Computed values

At the HSE06 level, a self-trapped hole center in a-In₂O₃ (peroxide configuration, q = +2) (within a few angstroms of a valence-band-edge oxygen atom, originally with indium neighbors at 2.06, 2.12 and 2.35 Å, Fermi energy at the conduction band edge, with respect to the perfect film) (remark: a learned potential made the glass; not checked against measurements, and a related check on crystals missed; one site in one model) shows a formation energy (charge +2) of 1.48 eV.
According to RPBE//rev-vdW-DF2, adsorbed CH₃CHC on Pt(111) (remark: the same calculation in rev-vdW-DF2 missed its lab check) has a formation energy (against CH4(g) and H2(g)) of 3.06 eV.
According to RPBE//rev-vdW-DF2, SiClI2 adsorbed on Si/Ti-terminated Ti5Si3(0001) (remark: the same calculation in rev-vdW-DF2 missed its lab check; the program warned about an electronic state; some starts fell apart, so it may be short-lived) has a formation energy (against HCl(g), SiH4(g), HI(g) and H2(g)) of -3.76 eV.
At the DD-PBE0 level, an interstitial O2 molecule in amorphous InGaZnO4 of low density (5.53 g/cm³) (at a site beside a void where it rests at charge 0 as a triplet O2 molecule, with O bonded to no metal, and O bonded to Zn at 2.38 Å, Fermi level at the conduction band minimum, against O2 gas) (remark: a learned potential made the glass; not checked against measurements, and a related check on crystals missed; without dispersion; one site in one model) shows a formation energy (charge 0) of 1.05 eV, a formation energy (charge -1) of 0.03 eV and a formation energy (charge -2) of -0.60 eV.
At the r²SCAN+rVV10//rev-vdW-DF2 level, C2 on Si-terminated NbSi₂(10-12) (remark: the same calculation in rev-vdW-DF2 missed its lab check) shows a formation energy (against CH4(g) and H2(g)) of 3.63 eV.
According to HSE06, O_i in a-Ga-Zn-O (Ga:Zn = 5:1) (peroxide dumbbell when relaxed at charge 0, O–Ga bonds of 1.93/1.95 Å at one end and 2.02/2.04 Å at the other, εF at CBM, vs. ½O₂) (remark: a learned potential made the glass; not checked against measurements, and a related check on crystals missed; one site in one model; includes a lasting rearrangement of the glass) has a formation energy (charge 0) of 0.94 eV and a formation energy (charge -2) of -2.57 eV.
According to optB88-vdW//rev-vdW-DF2, adsorbed CHOH on Mo(111) (remark: the same calculation in rev-vdW-DF2 missed its lab check) has a formation energy (against CH4(g), H2O(g) and H2(g)) of 1.04 eV.
According to rev-vdW-DF2, Ir(211) with adsorbed cyclo-CCHCHCHCH (remark: this method missed its lab check) has a formation energy (against CH4(g) and H2(g)) of 4.02 eV.
According to optB88-vdW//rev-vdW-DF2, cyclo[CH2CH2CH2CHCHCH] adsorbed on Mo/N-terminated β-Mo2N(001) (remark: the same calculation in rev-vdW-DF2 missed its lab check) has a formation energy (against CH4(g) and H2(g)) of 3.72 eV.
At the rev-vdW-DF2 level, CH2CN adsorbed on Co(0001) (remark: this method missed its lab check) shows a formation energy (against CH4(g), NH3(g) and H2(g)) of 2.56 eV.
At the RPBE//rev-vdW-DF2 level, OH adsorbed on Si-terminated tetragonal MoSi2(112) precovered with 12.1 O per nm² (1.24 nm² cell) (remark: the same calculation in rev-vdW-DF2 missed its lab check on clean surfaces; the surface itself rearranges; the layer rearranges into a higher form than its reference, and a lower one may exist; the layer has a lower arrangement that the search missed; may include a further rebuilding of the surface) shows a formation energy (against H2O(g) and H2(g)) of -1.36 eV and a change in adsorption energy from the clean surface (positive if weaker) of -0.27 eV.
At the HSE06 level, substitutional F on the O site in amorphous Ga-Zn-O (Ga:Zn = 1:1) (O site with bonds to Ga (1.84, 1.89 Å) and Zn (1.91 Å) before defect formation, εF at the CBM, μ = ½E(F₂) and ½E(O₂)) (remark: a learned potential made the glass; not checked against measurements; one site in one model; includes a lasting rearrangement of the glass) shows a formation energy (charge +1) of 0.04 eV and a formation energy (charge -1) of 0.18 eV.
At the r²SCAN+rVV10//rev-vdW-DF2 level, CHNH2 adsorbed on Al-terminated RuAl(100) (remark: the same calculation in rev-vdW-DF2 missed its lab check) shows a formation energy (against CH4(g), NH3(g) and H2(g)) of 1.64 eV.
At the RPBE//rev-vdW-DF2 level, AlHI on Al/Ir-terminated IrAl(110) (remark: the same calculation in rev-vdW-DF2 missed its lab check; a bond is so stretched that an adsorbate may be little more than its pieces; some starts fell apart, so it may be short-lived) shows a formation energy (against Al(s) and HI(g)) of -2.98 eV.
At the HSE06 level, substitutional N on the O site in amorphous In-Ga-O (In:Ga = 1:1) (O site, pre-defect bonds to In of 2.05/2.06/2.09 Å, EF = EC, vs. ½N₂ and ½O₂) (remark: a learned potential made the glass; not checked against measurements, and a related check on crystals missed; a single hole may be bound too weakly; one site in one model) shows a formation energy (charge 0) of 4.65 eV.
At the r²SCAN+rVV10//rev-vdW-DF2 level, CN adsorbed on Ru(0001) already carrying 7.9 CH adsorbates per square nanometre (1.02 nm² of surface per periodic cell) (remark: the same calculation in rev-vdW-DF2 missed its lab check on clean surfaces; the layer has a lower arrangement that the search missed) shows a formation energy (against CH4(g), NH3(g) and H2(g)) of 2.10 eV and a change in adsorption energy from the clean surface (positive if weaker) of 0.29 eV.
At the r²SCAN level, substitutional N on the O site in amorphous In-Ga-O (In:Ga = 1:5) (O site, pre-defect bonds to Ga of 1.84/1.90/1.98 Å, EF = EC, vs. ½N₂ and ½O₂) (remark: a learned potential made the glass; not checked against measurements, and a related check on crystals missed; one site in one model; includes a lasting rearrangement of the glass) shows a formation energy (charge -1) of 3.65 eV.
According to HSE06, a peroxide O-O dimer (self-trapped holes, defect charge +2) in amorphous In-Ga-O (1:2 In:Ga) (within a few angstroms of a valence-band-edge oxygen atom, originally with indium neighbors at 2.02, 2.08 and 2.12 Å, Fermi energy at the conduction band edge, with respect to the perfect film) (remark: a learned potential made the glass; not checked against measurements, and a related check on crystals missed; one site in one model) has a formation energy (charge +2) of 3.83 eV.
According to RPBE//rev-vdW-DF2, Ti(cyclo[CCHCHCHCH]) adsorbed on Si-terminated C54-TiSi2(111) precovered with 2.2 Ti(Cp) per nm² (1.82 nm² cell) (remark: the same calculation in rev-vdW-DF2 missed its lab check on clean surfaces) has a formation energy (against Ti(s), CH4(g) and H2(g)) of 6.65 eV.
At the rev-vdW-DF2 level, CH3CH(O)CHN(CH2)CH2 adsorbed on Si-terminated NiSi2(111) (remark: this method missed its lab check) shows a formation energy (against CH4(g), NH3(g), H2O(g) and H2(g)) of 3.82 eV.
At the HISS level, the N₂ interstitial in amorphous Ga₂O₃ (at a void-edge site hosting molecular N₂ at q = 0, neither N coordinated to a metal, EF = EC, N₂ gas reference) (remark: a learned potential made the glass; not checked against measurements; without dispersion; one site in one model) shows a formation energy (charge 0) of 1.38 eV.
At the RPBE//rev-vdW-DF2 level, atomic Cu adsorbed on Cu(111) (remark: the same calculation in rev-vdW-DF2 missed its lab check) shows a formation energy (against Cu(s)) of 0.70 eV.
According to RPBE//rev-vdW-DF2, SiI3 adsorbed on Si-terminated ZrSi2(021) (axes c < a < b) (remark: the same calculation in rev-vdW-DF2 missed its lab check; some starts fell apart, so it may be short-lived) has a formation energy (against HI(g), SiH4(g) and H2(g)) of -2.02 eV.
According to rev-vdW-DF2, B2* on Si-terminated IrSi(011) (setting with b < a < c) (remark: this method missed its lab check) has a formation energy (against BH3(g) and H2(g)) of -1.22 eV.
According to r²SCAN+rVV10//rev-vdW-DF2, CH₃CH₂CH₂CH₂ on Al/Rh-terminated RhAl(110) (remark: the same calculation in rev-vdW-DF2 missed its lab check) has a formation energy (against CH4(g) and H2(g)) of 2.48 eV.
At the HISS level, the nitrogen-on-oxygen substitutional defect in amorphous indium-gallium-zinc oxide (In:Ga:Zn molar ratio of 1:2:1) (O site with bonds to Ga (1.82, 1.90 Å) and In (2.20 Å) before defect formation, εF at the CBM, μ = ½E(N₂) and ½E(O₂)) (remark: a learned potential made the glass; not checked against measurements, and a related check on crystals missed; a single hole may be bound too weakly; one site in one model) shows a formation energy (charge 0) of 4.85 eV.
According to HSE06 (relaxed in HSE06), two H at a single O vacancy site in amorphous In Zn oxide with In and Zn in the atomic ratio 1:2 (mean over sites, EF = Ec, versus ½O₂ and ½H₂) (remark: a learned potential made the glass; not checked against measurements) has a formation energy (charge +2) of 1.95 eV and a formation energy (charge 0) of 3.42 eV.
According to r²SCAN, F_i in a-In-Zn-O (In:Zn = 2:1) (fluoride site at q = -1, bond lengths F–Zn 2.01 Å and F–In 2.24 Å, EF at the CBM, referenced to ½F₂) (remark: a learned potential made the glass; not checked against measurements; one site in one model) has a formation energy (charge -1) of -3.47 eV.
According to RPBE//rev-vdW-DF2, AlClI₃ adsorbate on Al-terminated γ-TiAl (110) (remark: the same calculation in rev-vdW-DF2 missed its lab check; a bond is so stretched that an adsorbate may be little more than its pieces) has a formation energy (against Al(s), HCl(g), HI(g) and H2(g)) of -4.02 eV.
At the HISS level, Cl on O's site in amorphous In-Ga-Zn oxide (In:Ga:Zn = 1:3:6) (at an O site originally bonded to Ga at 1.82 Å, Ga at 1.83 Å, Zn at 1.98 Å, Fermi level at the conduction band minimum, against ½Cl2 and ½O2) (remark: a learned potential made the glass; not checked against measurements; one site in one model) shows a formation energy (charge +1) of 3.56 eV.
According to r²SCAN, the chlorine-on-oxygen substitutional defect in amorphous indium-gallium-zinc oxide (In:Ga:Zn molar ratio of 5:1:3) (EF at the CB minimum, chemical potentials set to half the Cl₂ and O₂ energies, oxygen site previously 1.79 Å from Ga, 1.88 Å from Zn and 2.10 Å from In) (remark: a learned potential made the glass; not checked against measurements; one site in one model; in a larger cell the conduction band may take its electrons) has a formation energy (charge -1) of 3.82 eV.
According to r²SCAN+rVV10//rev-vdW-DF2, Al(C₂H₅) adsorbed on the Al/Sc-terminated (111) surface of Al₃Sc precovered with Al at 13.8 nm⁻² (1.16 nm² of surface per periodic cell) (remark: the same calculation in rev-vdW-DF2 missed its lab check on clean surfaces) has a formation energy (against Al(s), CH4(g) and H2(g)) of 1.24 eV and a change in adsorption energy from the clean surface (positive if weaker) of 0.39 eV.